Calculated properties

Formula  Space group  Theory  net magnetization [μB/atom]
Li3Nb6O11  P-3m1  r²SCAN  0.15